Within r²SCAN, the (110) surface of KNaMg2H2F4 (Immm) is found to have an E_surf of 0.7 J/m².

The (001) surface of Ag5InSn (C2/c) was studied in r²SCAN, where its E_surf equals 0.8 J/m².

The (02-21) face of NF3 (P-3, trigonal) was studied in r²SCAN+rVV10 (remark: perhaps lowered by a distortion), where its E_surf equals 0.1 J/m².

The (01-12) surface of Bi2MnHfO6 (R3) was studied in r²SCAN+U, where its E_surf equals 0.7 J/m².

The (11-21) face of AgLi2 (P6/mmm, hexagonal) was studied in GGA-PBEsol, where its E_surf equals 0.7 J/m².

The (011) face of Ga12Zn5O2N14 (Pnnm, orthorhombic) was studied in r²SCAN, where its E_surf equals 1.5 J/m².

Within r²SCAN, the (012) face of MgSi (P21/m, monoclinic) is found to have an E_surf of 0.7 J/m².

Within r²SCAN, the (12-32) face of Zn9Cu6Mg2Ca2 (R-3m, rhombohedral) is found to have an E_surf of 1.1 J/m².

Within r²SCAN, the (110) face of Ge3P4 (I-42m, tetragonal) is found to have an E_surf of 0.7 J/m².

Within r²SCAN, the (10-11) face of Zn4SrGe (P-6m2, hexagonal) is found to have an E_surf of 0.7 J/m².

The (0001) surface of ScInSe2 (R-3m) was studied in r²SCAN+rVV10 (remark: may be polar), where its E_surf equals 0.6 J/m².

Within r²SCAN, the (0001) face of Os3CoTa3TiSb4 (R3m, rhombohedral) (nonmagnetic calculation) (remark: may be polar) is found to have an E_surf of 2.0 J/m².

The (111) face of Sr6CBi2 (Fm-3m, cubic) was studied in r²SCAN, where its E_surf equals 0.5 J/m².

Within r²SCAN, the (013) face of Zn2AsI (Pna21, orthorhombic) is found to have an E_surf of 0.3 J/m².

Within r²SCAN+U, the (10-2) face of AlMn2Na5F12 (P21/c, monoclinic) is found to have an E_surf of 0.6 J/m².

Within r²SCAN, the (10-11) face of AlB2-type ScB2 is found to have an E_surf of 2.5 J/m².

The (100) face of ScTe4 (P4/mcc, tetragonal) was studied in r²SCAN+rVV10 (remark: perhaps lowered by a distortion), where its E_surf equals 0.3 J/m².

Within r²SCAN, the (101) surface of Li2MgSiO4 (I-4) (remark: may be polar) is found to have an E_surf of 1.4 J/m².

Within r²SCAN, the (101) face of PdMg3P2 (P-4m2, tetragonal) (remark: may be polar) is found to have an E_surf of 0.7 J/m².

The (010) face of WCa2O5 (Pna21, orthorhombic) was studied in r²SCAN+U, where its E_surf equals 0.8 J/m².

The (01-11) face of ordered AgMg2.5Cd1.5I9 (P321, trigonal) was studied in r²SCAN+rVV10, where its E_surf equals 0.2 J/m².

The (01-15) face of In2AgNaSe4 (R-3m, rhombohedral) was studied in r²SCAN+rVV10, where its E_surf equals 0.5 J/m².

Within r²SCAN, the (021) face of SnNa2GeS3 (Cm, monoclinic) (remark: may be polar) is found to have an E_surf of 0.3 J/m².

Within r²SCAN, the (11-20) face of BeMg2N2 (R-3m, rhombohedral) is found to have an E_surf of 1.2 J/m².